crystal; system; theory; result
first intermediate in the aqueous cleavage of the Ge-O bond of Ge(GeH3)(OH)2-OGeH3 (a cluster model of germanium's native oxide) by H2O2 (keeping its O-O bond); "3 further explicit waters, etchant at 1 mol/L, associative path; at this point: adduct"; ωB97M-V/SMD//B3LYP-D4; "Ge-O Wiberg bond order (bond to the leaving group) 0.68; intrinsic atomic orbital charge on the central Ge 1.32 e; intrinsic atomic orbital charge on the leaving O -0.91 e"
GaN; defect pair of a gallium vacancy and a sulfur-on-nitrogen substitution, charge -1, spin 1/2, about C1 symmetry, nucleus: N with 4 Ga at 1.95 to 1.96 Å, 2.97 Å from the atom with the most spin; DFT-HSE06; "principal ¹⁴N hyperfine value (smallest in size) 3.41 MHz; principal ¹⁴N hyperfine value (middle in size) 3.42 MHz; principal ¹⁴N hyperfine value (largest in size) 9.64 MHz; core-polarization part of the isotropic ¹⁴N hyperfine coupling -1.94 MHz"